Calculated properties

| Crystal | Space group | Functional | Bulk over shear modulus | Longitudinal sound speed [km/s] | Transverse sound speed [km/s] | Mean sound speed [km/s] | Debye temperature [K] | Minimum lattice thermal conductivity [W/(m K)] |
|---|---|---|---|---|---|---|---|---|
| FePtSb$_{6}$ | C2/m | r2SCAN+rVV10 | 1.54 | 4.68 | 2.76 | 3.06 | 315 | 0.68 |